pseudomorphic Rh on Os(0001); r2SCAN+rVV10 (remark: this method missed its lab check on wetting); incremental formation energy per atom of layer 1 vs. unstrained bulk metal (negative values indicate wetting): -0.40 eV; differential formation energy per atom of monolayer 2 (reference: unstrained bulk metal): 0.04 eV; differential formation energy per atom of monolayer 3 (reference: unstrained bulk metal): 0.06 eV; change in surface free energy from the first ML at 0 K, with the metal chemical potential set to the bulk metal: -1.00 J/m2; adsorption energy per atom of the first monolayer, free-atom reference (positive = exothermic): 6.19 eV; energy change per atom on swapping the first monolayer with the substrate's outermost layer: 0.63 eV
Pd grown pseudomorphically on Ag(100); RPBE (remark: the same calculation in r2SCAN+rVV10 missed its lab check on wetting; this method wrongly makes the bulk metal magnetic); incremental formation energy per atom of layer 1 vs. unstrained bulk metal (negative values indicate wetting): 0.27 eV; differential formation energy per atom of monolayer 2 (reference: unstrained bulk metal): 0.07 eV; differential formation energy per atom of monolayer 3 (reference: unstrained bulk metal): 0.02 eV; change in surface free energy from the first ML at 0 K, with the metal chemical potential set to the bulk metal: 0.49 J/m2
Ir grown pseudomorphically on Pt(110); r2SCAN+rVV10 (remark: this method missed its lab check on wetting; the program warned about an electronic state; the slab's magnetism may be an artefact); incremental formation energy per atom of layer 1 vs. unstrained bulk metal (negative values indicate wetting): 0.73 eV; differential formation energy per atom of monolayer 2 (reference: unstrained bulk metal): 0.03 eV; differential formation energy per atom of monolayer 3 (reference: unstrained bulk metal): 0.14 eV; change in surface free energy from the first ML at 0 K, with the metal chemical potential set to the bulk metal: 1.07 J/m2; adsorption energy per atom of the first monolayer, free-atom reference (positive = exothermic): 6.85 eV; energy change per atom on swapping the first monolayer with the substrate's outermost layer: -0.40 eV
pseudomorphic Al on Pt(100); rev-vdW-DF2 (remark: the same calculation in r2SCAN+rVV10 missed its lab check on wetting); incremental formation energy per atom of layer 1 vs. unstrained bulk metal (negative values indicate wetting): -1.40 eV; differential formation energy per atom of monolayer 2 (reference: unstrained bulk metal): -0.29 eV; differential formation energy per atom of monolayer 3 (reference: unstrained bulk metal): -0.01 eV; change in surface free energy from the first ML at 0 K, with the metal chemical potential set to the bulk metal: -2.87 J/m2; adsorption energy per atom of the first monolayer, free-atom reference (positive = exothermic): 4.75 eV; energy change per atom on swapping the first monolayer with the substrate's outermost layer: -1.36 eV
pseudomorphic Co on Fe(100); r2SCAN+rVV10 (remark: this method missed its lab check on wetting; the reference is hcp Co, though this method puts fcc lower); incremental formation energy per atom of layer 1 vs. unstrained bulk metal (negative values indicate wetting): -0.05 eV; differential formation energy per atom of monolayer 2 (reference: unstrained bulk metal): -0.10 eV; differential formation energy per atom of monolayer 3 (reference: unstrained bulk metal): -0.12 eV; change in surface free energy from the first ML at 0 K, with the metal chemical potential set to the bulk metal: -0.09 J/m2
coherent Co/TaC(100) film-substrate system, with Co strained to the bare substrate; PBEsol (remark: the same calculation in r2SCAN+rVV10 missed its lab check on wetting); incremental formation energy per atom of layer 1 vs. unstrained bulk metal (negative values indicate wetting): 1.10 eV; differential formation energy per atom of monolayer 2 (reference: unstrained bulk metal): -0.03 eV; differential formation energy per atom of monolayer 3 (reference: unstrained bulk metal): 0.33 eV; change in surface free energy from the first ML at 0 K, with the metal chemical potential set to the bulk metal: 1.77 J/m2; adsorption energy per atom of the first monolayer, free-atom reference (positive = exothermic): 4.72 eV
coherent Hf/MgO(100) film-substrate system, with Hf strained to the bare substrate; PBEsol (remark: the same calculation in r2SCAN+rVV10 missed its lab check on wetting); incremental formation energy per atom of layer 1 vs. unstrained bulk metal (negative values indicate wetting): 1.51 eV; differential formation energy per atom of monolayer 2 (reference: unstrained bulk metal): -0.32 eV; differential formation energy per atom of monolayer 3 (reference: unstrained bulk metal): 0.10 eV; change in surface free energy from the first ML at 0 K, with the metal chemical potential set to the bulk metal: 2.74 J/m2; adsorption energy per atom of the first monolayer, free-atom reference (positive = exothermic): 5.55 eV
pseudomorphic Zn on Pd(110); r2SCAN+rVV10 (remark: this method missed its lab check on wetting; the program warned about an electronic state; the slab's magnetism may be an artefact); incremental formation energy per atom of layer 1 vs. unstrained bulk metal (negative values indicate wetting): -1.49 eV; differential formation energy per atom of monolayer 2 (reference: unstrained bulk metal): 0.12 eV; differential formation energy per atom of monolayer 3 (reference: unstrained bulk metal): -0.25 eV; change in surface free energy from the first ML at 0 K, with the metal chemical potential set to the bulk metal: -2.23 J/m2; adsorption energy per atom of the first monolayer, free-atom reference (positive = exothermic): 3.17 eV; energy change per atom on swapping the first monolayer with the substrate's outermost layer: 0.15 eV